Calculated properties

a monoclinic Pt2Pd3Zn2(100) slab (C2/m) (8.7 Å film) was studied in mBEEF (remark: doubtful: it includes the strain energy of another functional's geometry), where its γ_surf equals 1.61 J m⁻².

Within r²SCAN, a cubic Pd2AuZn(110) slab (Fm-3m) (8.8 Å film) is found to have a γ_surf of 1.25 J m⁻².

Within r2SCAN+SOC, an orthorhombic Ag2GeS2Se(110) slab (Cmc2_1) (18.0 Å film) (remark: doubtful: it includes the strain energy of another functional's geometry) is found to have a γ_surf of 0.29 J m⁻².

Within r²SCAN, the (010) surface of CdHgS2 (Pmc21) (21.5 Å film) is found to have a γ_surf of 0.23 J m⁻².

Within MACE-MPA-0 (machine-learned potential), an orthorhombic ScTiGe4(010) slab (Amm2) (9.3 Å film) (remark: doubtful: the cell's symmetry or starting geometry may have kept it from a lower structure) is found to have a γ_surf of 1.43 J m⁻².

The (10-10) surface of Ca2CdO3 (P-3m1) (8.8 Å film) was studied in MACE-MPA-0 (machine-learned potential), where its γ_surf equals 1.74 J m⁻².

Within TM, a tetragonal IrRh4In5(101) slab (P4/mmm) (12.2 Å film) (remark: doubtful: it includes the strain energy of another functional's geometry) is found to have a γ_surf of 2.23 J m⁻².

Within PBEsol, the (110) surface of HfZr2Ti2N5 (I4mm) (6.6 Å film) is found to have a γ_surf of 1.50 J m⁻².

a cubic HfCrRuAl(110) slab (F-43m) (6.6 Å film) was studied in PBEsol, where its γ_surf equals 2.45 J m⁻².

Within PET-OMat-S (machine-learned potential), a tetragonal Ta3B2(101) slab (P4/mbm) (8.7 Å film) is found to have a γ_surf of 3.47 J m⁻².

an orthorhombic TiNb2Mo3(010) slab (Cmm2) (6.8 Å film) was studied in HSE06 (remark: doubtful: it includes the strain energy of another functional's geometry), where its γ_surf equals 2.81 J m⁻².

Within HSE06, a monoclinic Pd3Ni2(001) slab (C2/c) (8.6 Å film) (remark: doubtful: it includes the strain energy of another functional's geometry) is found to have a γ_surf of 1.19 J m⁻².